DFT results

crystal & symmetry & case & theory & remark & total magnetic moment per atom [μB per atom] \\
\hline
CaCu3V4O12 & C2/m & - & PBE+U & - & 0.05 \\
Pt4VSi3 & Pm & - & revTPSS & - & 0.24 \\
CoIrAl2 & P4/mmm & - & BLYP & - & 0.05 \\
cubic Gd1 Hg1 Pt1 Zn1 & F$\bar{4}$3m & - & GGA-PBE & - & 1.78 \\
alpha-Sr$_{2}$CrO$_{4}$ & I4/mmm & - & GGA-PBE & - & 0.29 \\
rhombohedral Fe3 Li3 O8 Pd1 & R$\bar{3}$m & - & r²SCAN & - & 1.00 \\
cubic Fe1 O6 Sr2 Zr1 & Fm$\bar{3}$m & - & GGA-PBE & doubtful & 0.20 \\
paramelaconite (Cu$_{4}$O$_{3}$) & - & -3% isotropic strain within the (001) plane & WC & - & 0.00 \\
cubic C1 V3 Zn2 & P4$_{1}$32 & - & GGA-PBE & - & 0.00 \\
cubic Cr1 F6 K2 Tl1 & Fm$\bar{3}$m & - & PBE+U & - & 0.30 \\
Sr2RuSnO6 & C2/m & - & SCAN & - & 0.20 \\
orthorhombic Co1 Ir1 Mo1 Ni1 & Pmmm & using the NbIrCoNi cell parameters & GGA-PBEsol & - & 0.00 \\